Relaxed structures from a DFT study of Ta on Si's site at the Si core of the basal 90° Shockley partial in SiC (P63mc)

They can include metastable forms and reference structures, such as a clean host or a free molecule. Learned potentials proposed many of the starting structures, and made any amorphous part.

The defect in the dipole's cell (C448Si447Ta, charge -2, net moment 1 μB), relaxed in r2SCAN:
896
Lattice="19.5304 -20.1947 -1.4829 17.7455 20.1947 1.5496 0 0 12.3107" pbc="T T T"
C 7.017 -2.983 -0.083
Si 5.34 -2.255 -0.099
C 19.115 -17.968 -0.01
Si 20.907 -17.343 -0.019
C 15.696 -15.426 0.01
C 20.99 -15.448 0
Si 17.465 -14.803 0.009
Si 22.779 -14.821 0.002
C 17.503 -12.908 0.022
C 22.818 -12.915 0.024
Si 15.736 -12.282 0.026
Si 21.044 -12.281 0.024
Si 26.39 -12.303 0.044
C 10.428 -10.426 0.028
C 15.736 -10.4 0.038
C 21.054 -10.387 0.038
C 26.402 -10.387 0.048
Si 13.962 -9.788 0.038
Si 19.273 -9.757 0.041
Si 24.622 -9.733 0.044
C 8.649 -7.96 0.006
Si 10.421 -7.366 0.038
C 31.836 -5.323 0.045
Si 6.939 -4.857 -0.032
Si 28.194 -4.555 0.043
C 33.78 -2.817 0.027
C 28.202 -2.594 0.027
Si 32.015 -2.149 0.03
C 13.94 -7.907 0.052
C 19.25 -7.862 0.055
C 24.619 -7.819 0.052
C 29.983 -7.826 0.056
Si 15.695 -7.263 0.058
Si 21.024 -7.222 0.055
Si 26.404 -7.153 0.052
C 10.412 -5.514 0.061
C 15.64 -5.378 0.078
C 20.965 -5.334 0.068
C 26.389 -5.236 0.055
Si 12.138 -4.825 0.081
Si 17.388 -4.728 0.077
Si 22.737 -4.675 0.065
C 12.081 -2.938 0.126
C 17.265 -2.836 0.094
C 22.596 -2.787 0.082
Si 15.473 -2.22 0.11
Si 20.776 -2.18 0.087
Si 26.202 -2.033 0.068
C 15.235 -0.334 0.136
C 20.527 -0.299 0.098
Si 18.739 0.324 0.102
Si 23.993 0.371 0.102
Si 10.319 -2.411 0.153
C 25.746 -0.208 0.163
Si 13.415 0.278 0.188
C 9.893 -0.577 0.449
C 8.309 -0.56 1.101
Si 7.893 -2.394 1.442
C 2.943 -0.317 1.427
Si 4.765 0.294 1.373
C 4.943 2.186 1.437
Si 6.779 2.772 1.441
Si 18.251 -17.334 1.532
C 23.661 -15.467 1.537
C 18.335 -15.44 1.545
Si 20.113 -14.81 1.543
Si 7.769 -7.358 1.538
C 7.783 -5.5 1.522
C 4.448 -2.877 1.453
Si 2.725 -2.214 1.461
C 34.91 -0.292 1.542
C 29.69 -0.195 1.498
Si 36.7 0.333 1.532
Si 31.442 0.377 1.53
Si 33.366 2.877 1.55
C 6.821 4.681 1.495
Si 10.433 10.445 1.544
C 15.807 12.308 1.535
C 21.104 12.282 1.535
Si 17.59 12.932 1.532
Si 22.876 12.882 1.536
Si 12.252 12.977 1.536
C 17.657 14.823 1.515
C 22.914 14.76 1.514
Si 14.118 15.485 1.52
Si 19.445 15.451 1.508
C 19.571 17.348 1.48
Si 17.828 17.996 1.489
Si 14.833 -14.784 1.551
C 14.859 -12.898 1.563
C 20.155 -12.91 1.56
C 25.491 -12.938 1.576
Si 13.09 -12.284 1.565
Si 18.384 -12.283 1.564
Si 23.715 -12.286 1.567
C 13.088 -10.414 1.575
C 18.389 -10.394 1.577
C 23.728 -10.381 1.58
Si 11.312 -9.819 1.57
Si 16.613 -9.768 1.58
Si 21.944 -9.746 1.58
Si 27.293 -9.732 1.589
C 11.301 -7.954 1.578
C 16.587 -7.878 1.595
C 21.929 -7.844 1.592
C 27.3 -7.807 1.591
Si 13.053 -7.306 1.593
Si 18.351 -7.242 1.597
Si 23.71 -7.194 1.593
Si 29.087 -7.157 1.59
C 13.017 -5.43 1.616
C 18.29 -5.355 1.612
C 23.665 -5.3 1.602
C 29.105 -5.231 1.584
Si 9.544 -4.923 1.601
Si 14.749 -4.756 1.621
Si 20.05 -4.709 1.61
Si 30.94 -4.654 1.578
Si 25.45 -4.622 1.602
C 14.643 -2.862 1.648
C 19.915 -2.819 1.624
C 31.031 -2.762 1.565
C 25.345 -2.735 1.622
Si 18.112 -2.2 1.633
Si 34.697 -2.186 1.557
Si 23.477 -2.142 1.617
Si 29.231 -2.033 1.556
C 17.887 -0.315 1.642
C 23.163 -0.272 1.639
Si 21.383 0.339 1.632
C 10.503 2.085 1.645
C 15.92 2.203 1.636
C 21.228 2.234 1.613
C 31.602 2.272 1.55
C 26.43 2.382 1.602
Si 12.295 2.771 1.64
Si 17.685 2.839 1.62
Si 22.976 2.873 1.606
Si 28.168 3.002 1.559
C 12.231 4.674 1.598
C 17.603 4.729 1.597
C 22.91 4.762 1.59
C 28.179 4.861 1.566
Si 8.626 5.293 1.559
Si 14.015 5.334 1.595
Si 19.37 5.367 1.591
Si 24.663 5.415 1.582
Si 29.947 5.436 1.564
C 8.637 7.225 1.553
C 13.989 7.241 1.573
C 19.334 7.26 1.574
C 24.64 7.292 1.574
C 29.955 7.312 1.574
Si 12.203 7.869 1.566
Si 17.556 7.881 1.571
Si 22.869 7.889 1.572
Si 28.178 7.905 1.573
C 12.209 9.779 1.551
C 17.551 9.771 1.555
C 22.858 9.763 1.56
Si 15.778 10.408 1.551
Si 21.091 10.394 1.553
Si 26.398 10.369 1.566
C 9.559 -3.091 1.664
Si 12.863 -2.263 1.673
Si 16.086 0.308 1.664
Si 26.645 0.516 1.685
C 12.566 -0.379 1.755
Si 10.699 0.184 1.887
Si 7.493 0.207 2.75
C 5.625 -0.359 2.883
Si 6.939 -4.857 3.046
C 7.017 -2.983 2.995
Si 5.34 -2.255 2.979
Si 2.084 0.323 2.976
Si 28.82 0.526 2.992
C 7.685 2.107 2.97
C 2.249 2.215 2.997
Si 4.059 2.83 2.985
Si 5.932 5.34 3.036
Si 22.078 15.42 3.045
C 16.922 17.361 3.035
C 19.114 -17.969 3.068
Si 20.907 -17.343 3.059
C 15.694 -15.428 3.088
C 20.989 -15.448 3.078
Si 17.463 -14.804 3.087
Si 22.779 -14.821 3.08
C 17.502 -12.909 3.1
C 22.818 -12.916 3.102
Si 15.735 -12.283 3.104
Si 21.043 -12.281 3.102
Si 26.39 -12.304 3.122
C 10.428 -10.427 3.107
C 15.736 -10.401 3.116
C 21.054 -10.387 3.116
C 26.401 -10.387 3.126
Si 13.961 -9.788 3.117
Si 19.273 -9.758 3.119
Si 24.622 -9.734 3.122
C 8.649 -7.96 3.084
C 13.94 -7.907 3.13
C 19.25 -7.862 3.133
C 24.618 -7.82 3.131
C 29.98 -7.822 3.13
Si 10.421 -7.366 3.116
Si 15.695 -7.263 3.136
Si 21.023 -7.223 3.134
Si 26.404 -7.158 3.132
C 10.412 -5.515 3.138
C 20.964 -5.335 3.146
C 31.829 -5.319 3.118
C 26.389 -5.245 3.138
Si 22.738 -4.68 3.145
Si 28.188 -4.555 3.121
C 33.764 -2.814 3.096
C 28.182 -2.589 3.107
Si 31.989 -2.147 3.096
C 32.275 -0.265 3.074
Si 34.055 0.345 3.079
C 34.219 2.238 3.087
C 23.85 2.261 3.146
C 29.013 2.393 3.091
Si 9.541 2.695 3.137
Si 20.341 2.853 3.148
Si 25.569 2.947 3.137
Si 30.766 2.929 3.091
C 9.525 4.63 3.116
C 14.926 4.712 3.138
C 20.263 4.742 3.131
C 25.541 4.82 3.123
C 30.816 4.811 3.101
Si 11.317 5.301 3.128
Si 16.702 5.355 3.132
Si 22.025 5.38 3.125
Si 27.299 5.448 3.108
C 11.309 7.223 3.107
C 16.667 7.254 3.113
C 21.991 7.268 3.112
C 27.293 7.316 3.112
Si 9.53 7.873 3.093
Si 14.883 7.875 3.109
Si 20.218 7.883 3.11
Si 25.519 7.899 3.112
C 9.538 9.794 3.082
C 14.884 9.772 3.092
C 20.208 9.767 3.095
C 25.511 9.764 3.105
Si 13.108 10.419 3.088
Si 18.44 10.403 3.091
Si 23.74 10.379 3.096
C 13.136 12.326 3.076
C 18.463 12.298 3.073
C 23.742 12.255 3.08
Si 14.928 12.945 3.073
Si 20.239 12.916 3.071
C 14.994 14.837 3.06
C 20.299 14.806 3.05
Si 16.792 15.465 3.052
C 15.64 -5.379 3.156
Si 12.138 -4.825 3.159
Si 17.388 -4.728 3.155
C 12.081 -2.938 3.203
C 17.263 -2.836 3.171
C 22.604 -2.793 3.156
Si 10.319 -2.411 3.231
Si 15.472 -2.22 3.188
Si 20.78 -2.182 3.16
Si 26.21 -2.051 3.155
C 15.234 -0.335 3.213
C 20.529 -0.301 3.165
C 25.792 -0.216 3.211
Si 18.74 0.323 3.174
Si 24.013 0.363 3.176
C 13.233 2.171 3.19
C 18.584 2.218 3.159
Si 15.006 2.819 3.17
Si 13.415 0.278 3.265
C 9.893 -0.577 3.527
C 8.309 -0.56 4.179
C 4.448 -2.877 4.531
Si 7.893 -2.394 4.52
Si 2.726 -2.214 4.539
C 2.943 -0.317 4.505
Si 4.765 0.294 4.451
C 4.943 2.186 4.515
Si 6.779 2.772 4.519
C 18.027 19.892 4.55
Si 18.249 -17.334 4.61
C 23.661 -15.467 4.614
C 18.333 -15.441 4.623
Si 14.829 -14.789 4.629
Si 20.112 -14.81 4.621
C 14.857 -12.901 4.64
C 20.154 -12.911 4.638
Si 13.089 -12.286 4.643
Si 18.383 -12.284 4.642
Si 23.715 -12.286 4.645
Si 11.312 -9.819 4.649
Si 7.769 -7.358 4.616
C 7.783 -5.5 4.6
C 31.026 -2.76 4.638
Si 34.695 -2.185 4.627
Si 29.223 -2.035 4.629
C 34.906 -0.292 4.617
C 29.653 -0.19 4.562
Si 36.698 0.333 4.609
Si 31.423 0.377 4.602
C 31.596 2.27 4.626
Si 33.362 2.875 4.627
Si 28.165 2.996 4.637
C 6.821 4.68 4.573
C 28.177 4.856 4.644
Si 8.626 5.293 4.637
Si 29.945 5.434 4.642
C 8.636 7.224 4.631
Si 12.203 7.869 4.644
Si 17.556 7.88 4.649
Si 22.868 7.889 4.649
C 12.208 9.779 4.628
C 17.552 9.771 4.632
C 22.857 9.764 4.637
Si 10.432 10.447 4.62
Si 15.779 10.408 4.628
Si 21.091 10.394 4.631
Si 26.398 10.368 4.644
C 15.808 12.307 4.613
C 21.104 12.282 4.613
Si 17.591 12.931 4.609
Si 22.876 12.882 4.614
Si 12.249 12.978 4.611
C 17.658 14.822 4.592
C 22.914 14.76 4.592
Si 14.113 15.486 4.594
Si 19.446 15.451 4.585
C 19.573 17.348 4.558
Si 17.831 17.996 4.566
C 25.491 -12.938 4.654
C 13.087 -10.415 4.653
C 18.389 -10.394 4.655
C 23.728 -10.381 4.658
Si 16.613 -9.769 4.658
Si 21.944 -9.746 4.658
Si 27.293 -9.733 4.668
C 11.301 -7.954 4.656
C 16.587 -7.878 4.673
C 21.929 -7.844 4.671
C 27.301 -7.808 4.671
Si 13.053 -7.306 4.67
Si 18.351 -7.242 4.674
Si 23.71 -7.194 4.673
Si 29.086 -7.158 4.667
C 13.017 -5.43 4.694
C 18.29 -5.355 4.69
C 23.664 -5.3 4.683
C 29.104 -5.231 4.66
Si 9.544 -4.923 4.679
Si 14.749 -4.756 4.699
Si 20.051 -4.709 4.688
Si 30.938 -4.654 4.653
Si 25.449 -4.624 4.683
C 9.559 -3.091 4.741
C 14.643 -2.862 4.726
C 19.916 -2.819 4.698
C 25.341 -2.736 4.688
Si 18.113 -2.2 4.708
Si 23.473 -2.141 4.696
C 17.887 -0.315 4.716
C 23.148 -0.273 4.7
Si 16.086 0.308 4.74
Si 21.375 0.339 4.698
C 10.503 2.085 4.723
C 15.92 2.203 4.712
C 21.225 2.235 4.688
C 26.424 2.382 4.677
Si 12.295 2.771 4.718
Si 17.684 2.839 4.695
Si 22.972 2.876 4.68
C 12.231 4.674 4.676
C 17.603 4.729 4.673
C 22.909 4.764 4.665
Si 14.015 5.334 4.672
Si 19.371 5.367 4.666
Si 24.661 5.417 4.661
C 13.989 7.241 4.651
C 19.334 7.26 4.65
C 24.64 7.293 4.652
C 29.954 7.31 4.652
Si 28.178 7.904 4.652
Si 12.863 -2.263 4.751
C 12.566 -0.379 4.833
Si 26.606 0.517 4.787
Si 10.699 0.184 4.965
Si 7.493 0.207 5.828
C 5.626 -0.36 5.96
C 7.685 2.107 6.048
C 19.114 -17.969 6.145
Si 20.906 -17.344 6.136
Si 6.939 -4.857 6.124
C 7.017 -2.983 6.072
Si 5.34 -2.255 6.057
C 32.265 -0.265 6.145
Si 2.083 0.322 6.054
Si 28.788 0.511 6.085
C 2.249 2.215 6.074
Si 4.059 2.83 6.063
Si 5.932 5.34 6.114
Si 14.928 12.945 6.148
Si 20.239 12.916 6.148
C 14.993 14.837 6.133
C 20.299 14.806 6.128
Si 22.078 15.42 6.123
Si 16.792 15.465 6.127
C 16.921 17.361 6.107
C 15.691 -15.43 6.166
C 20.989 -15.448 6.155
Si 17.462 -14.805 6.165
Si 22.779 -14.821 6.157
C 17.501 -12.91 6.178
C 22.818 -12.916 6.18
Si 15.734 -12.286 6.182
Si 21.043 -12.282 6.18
Si 26.39 -12.304 6.2
C 10.428 -10.429 6.185
C 15.736 -10.403 6.194
C 21.054 -10.387 6.194
C 26.402 -10.388 6.204
Si 13.961 -9.789 6.194
Si 19.273 -9.758 6.197
Si 24.622 -9.734 6.2
C 8.649 -7.96 6.161
C 13.94 -7.907 6.208
C 19.25 -7.862 6.211
C 24.619 -7.819 6.21
C 29.983 -7.827 6.203
Si 10.421 -7.366 6.194
Si 15.695 -7.263 6.214
Si 21.024 -7.222 6.212
Si 26.404 -7.155 6.212
C 10.412 -5.515 6.216
C 15.64 -5.378 6.233
C 20.965 -5.333 6.224
C 31.835 -5.323 6.188
C 26.389 -5.238 6.22
Si 12.138 -4.825 6.236
Si 17.388 -4.727 6.232
Si 22.738 -4.676 6.226
Si 28.192 -4.557 6.199
C 17.265 -2.835 6.248
C 22.598 -2.786 6.233
C 33.776 -2.815 6.165
C 28.197 -2.593 6.189
Si 20.777 -2.179 6.236
Si 32.009 -2.149 6.161
Si 26.197 -2.039 6.24
C 20.523 -0.299 6.237
C 25.704 -0.211 6.247
Si 18.737 0.324 6.249
Si 34.049 0.346 6.154
Si 23.963 0.375 6.242
C 18.58 2.219 6.235
C 34.215 2.238 6.164
C 23.837 2.271 6.225
C 29.005 2.377 6.168
Si 9.541 2.695 6.215
Si 15.007 2.819 6.248
Si 20.335 2.855 6.223
Si 25.561 2.947 6.213
Si 30.759 2.921 6.168
C 9.525 4.63 6.194
C 14.927 4.712 6.216
C 20.261 4.743 6.207
C 25.538 4.819 6.203
C 30.812 4.804 6.179
Si 11.317 5.301 6.206
Si 16.702 5.355 6.209
Si 22.021 5.385 6.2
Si 27.299 5.441 6.189
C 11.309 7.223 6.185
C 16.667 7.253 6.19
C 21.99 7.272 6.188
C 27.293 7.311 6.191
Si 9.53 7.873 6.17
Si 14.883 7.874 6.187
Si 20.217 7.884 6.187
Si 25.519 7.897 6.191
C 9.538 9.793 6.159
C 14.884 9.772 6.17
C 20.208 9.768 6.172
C 25.511 9.763 6.183
Si 13.108 10.419 6.164
Si 18.44 10.403 6.168
Si 23.74 10.378 6.174
C 13.136 12.326 6.15
C 18.463 12.299 6.151
C 23.742 12.254 6.157
C 12.081 -2.938 6.281
Si 10.32 -2.411 6.308
Si 15.473 -2.22 6.265
C 15.236 -0.334 6.291
Si 13.416 0.278 6.343
C 13.233 2.171 6.268
C 9.894 -0.577 6.604
C 8.309 -0.56 7.257
Si 4.765 0.294 7.529
C 4.447 -2.877 7.608
Si 7.893 -2.394 7.598
Si 2.724 -2.214 7.616
C 2.943 -0.317 7.582
C 29.651 -0.199 7.65
C 4.943 2.186 7.592
Si 6.779 2.771 7.596
C 19.571 17.348 7.635
Si 17.828 17.996 7.642
C 18.025 19.892 7.627
Si 18.249 -17.335 7.687
C 23.661 -15.467 7.692
C 18.334 -15.441 7.7
Si 14.825 -14.795 7.707
Si 20.112 -14.81 7.698
C 14.855 -12.906 7.718
C 20.154 -12.911 7.715
C 25.491 -12.939 7.732
Si 13.088 -12.287 7.72
Si 18.383 -12.284 7.719
Si 23.715 -12.285 7.723
C 13.087 -10.416 7.73
C 18.389 -10.394 7.733
C 23.728 -10.38 7.736
Si 11.312 -9.82 7.726
Si 16.613 -9.769 7.735
Si 21.944 -9.746 7.736
Si 27.294 -9.732 7.745
C 11.302 -7.954 7.733
C 16.587 -7.878 7.75
C 21.929 -7.845 7.748
C 27.304 -7.807 7.747
Si 7.769 -7.359 7.694
Si 13.053 -7.306 7.748
Si 29.093 -7.164 7.739
C 7.783 -5.5 7.677
C 29.121 -5.247 7.726
Si 30.953 -4.658 7.725
C 31.081 -2.768 7.694
C 25.306 -2.733 7.743
Si 34.693 -2.185 7.705
Si 29.302 -2.055 7.692
C 34.903 -0.292 7.692
Si 36.696 0.333 7.685
Si 31.42 0.373 7.684
C 31.592 2.265 7.705
C 26.426 2.37 7.747
Si 33.359 2.873 7.705
Si 28.162 2.976 7.718
C 6.821 4.681 7.651
C 22.902 4.776 7.739
C 28.177 4.842 7.724
Si 8.626 5.293 7.715
Si 14.015 5.334 7.75
Si 19.371 5.367 7.744
Si 24.66 5.413 7.742
Si 29.942 5.427 7.721
C 8.636 7.225 7.708
C 13.99 7.241 7.729
C 19.334 7.261 7.728
C 24.64 7.291 7.731
C 29.953 7.304 7.73
Si 12.203 7.868 7.722
Si 17.556 7.88 7.726
Si 22.868 7.887 7.727
Si 28.177 7.902 7.73
C 12.209 9.779 7.705
C 17.551 9.771 7.71
C 22.857 9.762 7.715
Si 10.433 10.445 7.696
Si 15.778 10.408 7.706
Si 21.091 10.394 7.709
Si 26.398 10.368 7.722
C 15.807 12.308 7.69
C 21.104 12.281 7.691
Si 17.59 12.932 7.687
Si 22.876 12.882 7.691
Si 12.251 12.977 7.686
C 17.657 14.823 7.67
C 22.914 14.76 7.67
Si 14.117 15.486 7.668
Si 19.445 15.451 7.663
Si 18.351 -7.241 7.752
Si 23.71 -7.193 7.751
C 13.017 -5.43 7.771
C 18.29 -5.354 7.767
C 23.664 -5.301 7.763
Si 9.544 -4.923 7.756
Si 14.749 -4.756 7.776
Si 20.05 -4.707 7.766
Si 25.446 -4.607 7.765
C 9.559 -3.092 7.819
C 14.644 -2.862 7.804
C 19.917 -2.816 7.777
Si 12.863 -2.263 7.829
Si 18.114 -2.199 7.786
Si 23.468 -2.133 7.779
C 17.89 -0.314 7.795
C 23.123 -0.263 7.778
Si 16.087 0.309 7.819
Si 21.358 0.344 7.774
Si 26.547 0.485 7.784
C 10.503 2.085 7.8
C 15.92 2.203 7.79
C 21.213 2.239 7.763
Si 12.296 2.771 7.795
Si 17.685 2.839 7.774
Si 22.954 2.896 7.755
C 12.231 4.674 7.753
C 17.603 4.729 7.751
C 12.567 -0.379 7.91
Si 10.7 0.184 8.043
Si 7.493 0.207 8.905
C 5.625 -0.36 9.038
Si 5.34 -2.255 9.134
Si 2.083 0.322 9.131
C 7.685 2.107 9.125
Si 4.059 2.83 9.14
C 19.115 -17.969 9.222
Si 20.907 -17.343 9.213
C 15.694 -15.429 9.243
C 20.989 -15.448 9.233
Si 17.463 -14.804 9.241
Si 22.779 -14.821 9.235
C 8.649 -7.96 9.239
Si 6.939 -4.857 9.201
C 7.016 -2.983 9.15
C 32.269 -0.266 9.227
Si 34.051 0.344 9.232
Si 28.788 0.434 9.211
C 2.249 2.215 9.152
C 34.217 2.237 9.241
Si 30.748 2.901 9.248
Si 5.932 5.34 9.191
Si 9.531 7.874 9.248
C 9.539 9.794 9.237
C 14.884 9.773 9.248
Si 13.107 10.419 9.242
Si 18.44 10.404 9.246
C 13.135 12.327 9.228
C 18.463 12.299 9.229
C 23.742 12.254 9.235
Si 14.927 12.946 9.226
Si 20.239 12.916 9.226
C 14.992 14.839 9.211
C 20.298 14.806 9.206
Si 22.077 15.42 9.2
Si 16.791 15.466 9.206
C 16.92 17.362 9.186
C 17.501 -12.909 9.255
C 22.818 -12.915 9.257
Si 15.735 -12.284 9.258
Si 21.043 -12.281 9.257
Si 26.391 -12.303 9.277
C 10.428 -10.428 9.261
C 15.736 -10.402 9.27
C 21.054 -10.387 9.272
C 26.402 -10.387 9.281
Si 13.962 -9.788 9.271
Si 19.273 -9.758 9.274
Si 24.624 -9.732 9.277
C 13.94 -7.907 9.285
C 19.25 -7.862 9.288
C 24.624 -7.816 9.286
C 29.982 -7.824 9.285
Si 10.421 -7.366 9.271
Si 15.695 -7.263 9.291
Si 21.023 -7.222 9.289
Si 26.411 -7.148 9.288
C 10.412 -5.515 9.293
C 15.64 -5.378 9.311
C 20.962 -5.333 9.302
C 31.834 -5.32 9.272
C 26.408 -5.222 9.294
Si 12.138 -4.825 9.314
Si 17.388 -4.727 9.31
Si 22.735 -4.677 9.301
Si 28.25 -4.572 9.275
C 17.265 -2.835 9.326
C 22.598 -2.788 9.312
C 33.775 -2.815 9.251
C 28.452 -2.674 9.255
Si 15.473 -2.22 9.343
Si 20.777 -2.177 9.316
Si 32.007 -2.151 9.251
Ta 26.466 -1.811 9.331
C 20.526 -0.295 9.324
Si 18.738 0.325 9.331
Si 23.888 0.435 9.327
C 13.233 2.171 9.346
C 18.58 2.219 9.315
C 23.799 2.312 9.301
C 28.984 2.333 9.251
Si 9.541 2.695 9.292
Si 15.008 2.819 9.326
Si 20.335 2.855 9.305
Si 25.557 2.916 9.296
C 9.526 4.63 9.271
C 14.927 4.712 9.294
C 20.261 4.743 9.287
C 25.538 4.803 9.279
C 30.805 4.79 9.257
Si 11.317 5.301 9.283
Si 16.703 5.355 9.287
Si 22.021 5.385 9.282
Si 27.296 5.436 9.265
C 11.309 7.223 9.262
C 16.668 7.254 9.268
C 21.989 7.271 9.268
C 27.292 7.308 9.267
Si 14.883 7.875 9.265
Si 20.217 7.883 9.265
Si 25.519 7.897 9.267
C 20.207 9.768 9.25
C 25.512 9.763 9.261
Si 23.74 10.378 9.252
C 12.081 -2.938 9.359
Si 10.32 -2.411 9.386
C 15.236 -0.334 9.369
C 25.605 -0.005 9.35
Si 13.416 0.278 9.421
C 9.894 -0.577 9.682
C 8.309 -0.56 10.334
Si 4.764 0.294 10.606
C 4.447 -2.877 10.686
Si 7.893 -2.394 10.675
Si 2.724 -2.214 10.694
C 2.942 -0.317 10.659
C 4.942 2.186 10.67
Si 6.779 2.772 10.674
C 6.821 4.681 10.728
C 17.656 14.823 10.747
C 22.914 14.76 10.747
Si 14.117 15.486 10.75
Si 19.444 15.451 10.74
C 19.571 17.348 10.713
Si 17.827 17.996 10.72
C 18.024 19.892 10.703
Si 18.251 -17.333 10.765
C 23.661 -15.467 10.77
C 18.335 -15.44 10.777
Si 14.832 -14.785 10.785
Si 20.113 -14.81 10.776
C 14.859 -12.899 10.796
C 20.155 -12.91 10.793
C 25.491 -12.938 10.809
Si 13.09 -12.285 10.797
Si 18.384 -12.283 10.796
Si 23.715 -12.285 10.8
C 13.088 -10.414 10.807
C 18.389 -10.394 10.81
C 23.728 -10.38 10.812
Si 11.312 -9.819 10.803
Si 16.613 -9.769 10.812
Si 21.944 -9.746 10.813
Si 27.294 -9.732 10.823
C 11.301 -7.954 10.811
C 16.587 -7.878 10.827
C 21.929 -7.844 10.825
C 27.304 -7.807 10.826
Si 7.769 -7.358 10.771
Si 13.053 -7.306 10.825
Si 18.351 -7.241 10.829
Si 23.711 -7.192 10.825
Si 29.093 -7.163 10.828
C 7.783 -5.5 10.755
C 13.017 -5.43 10.849
C 18.29 -5.354 10.845
C 23.664 -5.3 10.833
C 29.122 -5.245 10.827
Si 9.544 -4.923 10.834
Si 20.05 -4.707 10.844
Si 30.954 -4.657 10.817
Si 25.445 -4.605 10.83
C 31.083 -2.769 10.818
Si 34.695 -2.185 10.788
Si 23.463 -2.132 10.85
Si 29.307 -2.049 10.808
C 34.907 -0.292 10.771
C 29.686 -0.199 10.757
Si 36.698 0.333 10.763
Si 31.439 0.375 10.773
C 21.215 2.239 10.849
C 31.598 2.268 10.784
C 26.436 2.363 10.839
Si 22.957 2.894 10.846
Si 33.363 2.875 10.782
Si 28.166 2.982 10.798
C 12.231 4.674 10.831
C 17.603 4.729 10.83
C 22.903 4.775 10.828
C 28.178 4.847 10.798
Si 8.626 5.294 10.792
Si 14.015 5.334 10.828
Si 19.371 5.367 10.824
Si 24.661 5.412 10.816
Si 29.944 5.429 10.798
C 8.637 7.225 10.786
C 13.989 7.241 10.806
C 19.334 7.261 10.807
C 24.64 7.29 10.807
C 29.953 7.306 10.806
Si 12.203 7.869 10.799
Si 17.556 7.881 10.804
Si 22.868 7.887 10.806
Si 28.177 7.902 10.806
C 12.209 9.779 10.783
C 17.551 9.772 10.788
C 22.857 9.762 10.793
Si 10.433 10.446 10.776
Si 15.778 10.409 10.784
Si 21.091 10.394 10.787
Si 26.398 10.368 10.799
C 15.807 12.309 10.768
C 21.104 12.281 10.768
Si 17.59 12.932 10.765
Si 22.875 12.882 10.769
Si 12.251 12.978 10.766
Si 14.749 -4.756 10.854
C 9.559 -3.092 10.896
C 14.644 -2.862 10.881
C 19.917 -2.816 10.856
C 25.292 -2.728 10.885
Si 12.863 -2.263 10.906
Si 18.114 -2.199 10.865
C 17.89 -0.314 10.876
C 23.132 -0.263 10.876
Si 16.087 0.309 10.897
Si 21.364 0.344 10.871
Si 26.615 0.473 10.947
C 10.503 2.085 10.878
C 15.921 2.203 10.868
Si 12.296 2.771 10.873
Si 17.685 2.839 10.853
C 12.566 -0.379 10.988
Si 10.7 0.184 11.12
Si 7.493 0.207 11.983
C 5.625 -0.359 12.115
Si 2.083 0.322 12.209
C 7.685 2.107 12.203
C 2.249 2.215 12.229
Si 4.059 2.83 12.218
C 32.288 -0.266 12.31
Si 34.061 0.346 12.313
Si 28.814 0.515 12.28
C 34.22 2.239 12.319
C 29.018 2.389 12.33
Si 30.767 2.927 12.326
C 9.525 4.63 12.349
C 30.817 4.809 12.335
Si 5.932 5.34 12.269
Si 27.299 5.444 12.339
C 11.309 7.223 12.34
C 16.667 7.254 12.346
C 21.989 7.271 12.348
C 27.293 7.313 12.344
Si 9.531 7.874 12.326
Si 14.883 7.875 12.342
Si 20.217 7.884 12.344
Si 25.519 7.897 12.344
C 9.539 9.794 12.315
C 14.884 9.773 12.325
C 20.207 9.768 12.328
C 25.511 9.764 12.338
Si 13.107 10.42 12.32
Si 18.44 10.404 12.324
Si 23.74 10.378 12.329
C 13.135 12.327 12.308
C 18.463 12.299 12.306
C 23.742 12.254 12.313
Si 14.927 12.946 12.305
Si 20.239 12.916 12.304
C 14.992 14.839 12.291
C 20.298 14.806 12.283
Si 22.077 15.42 12.278
Si 16.791 15.466 12.285
C 16.921 17.361 12.266
C 13.233 2.171 12.424
C 18.582 2.219 12.395
C 23.843 2.267 12.376
Si 9.541 2.695 12.37
Si 15.007 2.819 12.404
Si 20.337 2.854 12.386
Si 25.57 2.938 12.372
C 14.927 4.712 12.372
C 20.262 4.743 12.367
C 25.541 4.815 12.354
Si 11.317 5.301 12.361
Si 16.702 5.355 12.365
Si 22.022 5.385 12.364
C 18.025 19.892 13.782
